Simulation summary

* monoclinic AuLaO₃ (space group No. 11), neutral O-site vacancy (V_O) (4-fold site), 30-atom cell, from the pure elements: r2SCAN formation energy 2.6 eV
* monoclinic AlGa₃Pt₂Sc₂ (010) (space group No. 8), 8.4 Å film: r2SCAN+SOC (remark: doubtful: it includes the strain energy of another functional's geometry) surface energy 1.7 J/m2
* tetragonal MnCu₄Te₄ (space group No. 121), Re replacing Mn (Re_Mn), 1 in 4: r2SCAN density of states within about 0.4 eV of the Fermi level 0.376 states/eV per atom, spin polarisation near the Fermi level 36.00 %, net spin moment of the cell 12.34 μB, largest spin moment on one atom 4.177 μB
* tetragonal NbK₂RbO₄ (100) (space group No. 121), 5.9 Å film: PBEsol ionization energy 4.5 eV
* tetragonal CuMg₄O₅ (110) (space group No. 139), 8.4 Å film: SevenNet-0 (machine-learned potential) surface energy 0.7 J/m2
* Ti2MnTe6, neutral Ti vacancy in a sheet, 27-atom cell, from the pure elements: r2SCAN (remark: doubtful: it includes the strain energy of another functional's geometry) formation energy 3.8 eV
* chalcopyrite CuAlSe2 (space group I-42d), Sb substituting for Se, 1 in 16: r2SCAN lattice constant a 5.605 Å, lattice constant c 11.19 Å, mean distance from the doped site to its 4 nearest neighbours 2.548 Å, change in volume per atom 1.627 %
* rhombohedral Ge₆SiC (112̄0) (space group No. 160), 9.5 Å film: HISS (remark: doubtful: this k-mesh is coarse for a metal) electron affinity 4.6 eV
* monoclinic RbGeF₂Cl (010) (space group No. 11), 15.0 Å film: SG4 theoretical band gap 3.6 eV
* palladium tetrafluoride, thin (100)-oriented layer, about 12 Å thick: vdW-DF3-opt2 electron affinity 8.9 eV
* CsUAuTe3 (space group Cmcm), (110) surface, 4.2 Å film: r2SCAN ionization energy 4.4 eV
* Ti3InN (space group Pm-3m), Y substituting for In, 1 in 8: LDA (remark: doubtful: it includes the strain energy of another functional's geometry) substitution energy 2.1 eV